First-principles data

Crystal  Symmetry  System  Theory  Remark  Result
Zn<sub>2</sub>SiO<sub>4</sub> (amorphous)  -  reaction Si-O + HF → Si-F + H-O of one molecule with one Si-O bond, at one 1.64 Å bond chosen for a low-energy saddle point, where the Si under attack has 4 O neighbours and the leaving O has 1 Si and 2 Zn, its other bonds lying at 108° and 125° to this one  PBE0-D3(BJ) on r2SCAN+rVV10 geometries  a learned potential made the glass; a higher saddle may lie on the way  computed transition-state band gap at Γ 4.76 eV
Cl diffusion along the Σ3 (112)[1-10] symmetric tilt grain boundary in bcc Mo  -  -  PBEsol  the same calculation in r2SCAN missed its lab check  Cl interstitial/interstitialcy migration energy, [1-10] direction 1.13 eV; Cl interstitial/interstitialcy migration energy, [11-1] direction 1.16 eV
AlCl3 on non-crystalline Al2O3 with 7.2 F per nm²  -  molecular adsorbate, areal density 0.90 nm⁻²  RPA+rSE@PBEsol//r2SCAN+rVV10  not checked against measurements; one small patch, and a learned potential made the glass; counts from the monomer, though the vapour can be largely dimers; the surface is metastable, as it has a lower form; a bond of the surface opens  binding energy to the surface (negative if bound) -1.84 eV
the reaction CH3C(CH)OH* + O* → CH3C(C)OH* + OH* on Ru(0001)  -  -  rev-vdW-DF2  this method missed its lab check  activation barrier with respect to the separately adsorbed reactants 1.33 eV
bare RuAl(110)  -  surface Al atom (bonded to 6 Ru and 3 Al, and to Cl of the adsorbate; level with the adsorbate-free surface's top heavy atom) beside reacted AlCl3 (split into AlCl2 (on Ru) and Cl (on Al and Ru)), coverage 1.00 per nm²  r2SCAN on r2SCAN+rVV10 geometries  other products may be lower  Bader charge on Al in the ground state 1.93 e; final-state Bader charge of Al, including the core-hole charge 0.54 e
gas-phase reaction GeH3(OiPr) → GeH4 + Me2CO  -  -  ωB97M(2)//PBE0-D3(BJ)  not checked against measurements  enthalpy of reaction at 298 K 66.0 kJ mol⁻¹
Cu adatom on the (311) surface of fcc Cu  -  without surface reconstruction  RPBE  not checked against measurements  formation energy with respect to the bulk 0.18 eV
aqueous oxidation of the Si-H bond of SiH-H on an edge of a ten-atom cage cut from silicon and capped with H, as on a (100) face (a cluster model of silicon) by HO2⁻  -  3 extra explicit H2O, [etchant] = 1 M, multistep oxidation pathway  B3LYP-D4/C-PCM  this method missed its lab check  ΔG at 25 °C from the lower to the upper of the two points defining the ωB97M-V barrier 77.2 kJ mol⁻¹
gaseous Ir((CH3)3CNH)F5  -  -  PW6B95-D3(BJ)//ωB97X-D3(BJ)  spin-contaminated; strong spin-orbit coupling is left out  energy of the quartet relative to the doublet 12.6 kJ/mol
Cu<sub>2</sub>O(100) with a bridging OH density of 5.6 nm⁻², as a model of the native oxide on Cu  -  reaction O-H* + MoCl5 → O-MoCl4* + HCl at a full inhibitor layer of bis(dimethylamino)dimethylsilane (bound by SiMe2(NMe2)2 + H* → SiC4H12N* + C2H7N; 1.4 per nm²), less one molecule per cell,, 1.43 nm² supercell  HSE06-D3(BJ)//r2SCAN+rVV10  not checked against measurements; its electronic state is in doubt  transition-state energy relative to the separated reactants -2.30 eV; E<sub>TS</sub> − E<sub>IS</sub>, with the adsorbed state as initial state (IS) 0.58 eV; ΔE<sub>TS</sub> = E<sub>TS</sub>(with inhibitor) − E<sub>TS</sub>(without inhibitor), best site on each surface -0.29 eV; E(adsorbed products) − E(separated reactants) -2.75 eV; reaction energy including product desorption, relative to the separated reactants -2.39 eV
Al<sub>0.25</sub>Ga<sub>0.75</sub>N(0001):H  -  reaction H* + H* → H2(g) (recombinative desorption) at two neighbouring top atoms (Ga-H and Ga-H), θ_H = 0.75 ML, cell area 1.04 nm²  ωB97M-V//r2SCAN+rVV10  r2SCAN+rVV10 missed its lab check on barriers; one random arrangement of the alloy  E<sub>a</sub> 2.85 eV; backward barrier from the adsorbed products 0.43 eV
the aqueous equilibrium [Y(HO2)(H2O)6]²⁺ + HO2⁻ ⇌ [Y(HO2)2(H2O)5]⁺ + H2O  -  ligand, in any protonation state: peroxide  ωB97M-V/SMD//B3LYP-D4 with 12 explicit outer waters plus a DLPNO-CCSD(T) correction found without them  the same calculation in ωB97M-V/SMD missed its lab check; the method's mean absolute error on like measurements is 2.3 log units  log₁₀ K<sub>bind</sub> (25 °C) 5.6
gaseous In(OiPr)3  -  name: triisopropoxoindium  ωB97M-V//ωB97X-D3(BJ)  -  contribution of indium 5s atomic orbitals to the molecular orbital holding the excess electron in the relaxed anion 35 %; contribution of indium 5p atomic orbitals to the molecular orbital holding the excess electron in the relaxed anion 29 %; contribution of oxygen 2p atomic orbitals to the molecular orbital holding the excess electron in the relaxed anion 24 %; contribution of carbon 2p atomic orbitals to the molecular orbital holding the excess electron in the relaxed anion 4 %; added-electron orbital character not attributable to occupied free-atom shells (geometry-optimized anion) 4 %; root-mean-square radius of the excess electron's orbital at the optimized anion geometry 2.0 Å
SnTaS2  P63/mmc  r2SCAN structure  HSE06  -  ballistic conductance per unit area across the (0001) plane 0.101 ×10¹⁵ S/m²; ballistic conductance per unit area across the (10-10) plane 0.338 ×10¹⁵ S/m²; ballistic conductance per unit area across the (11-20) plane 0.320 ×10¹⁵ S/m²; ballistic conductance per unit area across the (10-11) plane 0.338 ×10¹⁵ S/m²
dissociative ionization of gaseous AsI<sub>3</sub> into AsI<sub>2</sub> + I⁺ + 2 e⁻ by electron impact  -  -  B2GP-PLYP-D3(BJ)//ωB97X-D3(BJ)  not checked against measurements  reaction threshold energy from thermochemistry at 0 K 12.16 eV
polar orthorhombic HfO<sub>2</sub> (S.G. 29, Pca21), 3.12% O site vacancies, uncompensated  -  Hf<sub>32</sub>O<sub>62</sub> cell at its equilibrium lattice parameters  r2SCAN+rVV10  not checked against measurements  mean static k value at fixed strain 21.2; ε<sub>∞</sub> (mean) 5.08; κ along the long axis a (static, fixed strain) 19.1; low-frequency dielectric constant along [010], clamped cell 23.0; static dielectric constant parallel to the polarization axis c at constant strain 21.5
Mo_3/ML-MoTe<sub>2</sub> (ML = monolayer)  -  most stable cluster geometry obtained, surface reaction not included  r2SCAN+rVV10  this method missed its lab check; an atom lies within the surface; includes the cost of raising sunken adatoms to the surface; rests on an intact structure that is metastable against reacting with the surface; the flat form isn't level  energy to remove one atom from the cluster as an isolated adatom -0.04 eV
gaseous Mo(OMe)4  -  name: tetramethoxomolybdenum  ωB97M-V without VV10//ωB97X-D3(BJ)  not checked against measurements; a ground state's spin is unsure  mean static electronic polarizability volume α′ 18.0 Å³
reaction Ru(CH3C(O)CC(CH3)O)(acac)(CO)2* → Ru(acac)(CO)2* + CH3C(O)CC(CH3)O* on Ru/Si-terminated CsCl-type RuSi(110)  -  acac: acetylacetonate  rev-vdW-DF2  this method missed its lab check  transition-state energy relative to the adsorbed reactant 0.09 eV
gaseous 2,2,2-trifluoroethanol (CF3CH2OH)  -  C atom (bonded to 2 H, O and C), isolated molecular species  HSE06 ΔSCF on r2SCAN+rVV10 geometries  -  C 1s binding energy (referenced to the vacuum level, calibrated to one measured line) 293.64 eV; C 1s core-level shift with respect to C bound to 4 H atoms in gaseous CH<sub>4</sub> 2.80 eV
a-InGaZnO<sub>4</sub>  -  Ga atom (bonded to 5 O; 3.89 Å from the defect) at an O vacancy holding one H (charge -1; as H on metal; the missing O was bonded to 1 In and 3 Zn; nearest metals In at 1.4 Å, Zn at 2.2 Å, Zn at 2.4 Å, Zn at 3.0 Å and In at 3.2 Å)  r2SCAN  not checked against measurements; a learned potential made the glass; metals trap two of the electrons, and in HSE06 such forms are almost never as stable as charge +1; includes a lasting rearrangement of the glass; without the cell's charged background, about 0.2 eV higher per unit of positive charge; with the core hole its sign may differ  initial-state contribution to the Ga 1s binding energy shift from the average over Ga atoms in the defect-free film -0.09 eV; defect-induced initial-state shift in the Ga 1s binding energy of the same atom 0.06 eV
HF<sub>2</sub>⁻ attack with Si–N bond breaking at the Si(OH)<sub>2</sub>-NH site of a Si(OH)<sub>2</sub>NH(SiH<sub>2</sub>NH)<sub>3</sub> ring cluster representing silicon nitride in aqueous medium  -  3 additional explicit H₂O, etchant at 1 mol L⁻¹, associative reaction path  r2SCAN-D4/SMD//B3LYP-D4  this method missed its lab check; in ωB97M-V/SMD it lies below a neighboring minimum, so is no barrier from that side  free energy at 25 °C of the third activated complex (cleavage of the Si-N bond) with the separated reactants taken as zero 11.1 kJ mol⁻¹
monoclinic HfO<sub>2</sub>  -  fluorine interstitial defect paired with a hydrogen interstitial defect, charge 0, atom: Hf with 7 O at 2.05 to 2.35 Å and 1 F at 2.31 Å, 2.3 Å from the defect  PBEsol ΔSCF on r2SCAN geometries  such values missed their lab check, which had only other elements; the frozen core may make Hf's shifts 10 to 20% too large  binding-energy shift of the Hf 4f photoemission peak from its position in the defect-free material 0.30 eV
fcc Rh Σ27 (1 -4 1)/(-11 -4 5) asymmetric grain boundary (θ = 35.4°) with interstitial C  -  site 3 of 129, sorted from most to least stable with an ML potential, 1.09 solute atoms nm⁻²  r2SCAN + Landauer transport  this method missed its lab check on pure metals' clean boundaries  excess specific resistance relative to the clean boundary 0.022 fΩ m²; AR 0.467 fΩ m²; electron reflection coefficient R (mean), (1 -4 1) side incidence 52.6 %; electron reflection coefficient R (mean), (-11 -4 5) side incidence 52.2 %; Landauer conductance per unit area 1.121 ×10¹⁵ S/m²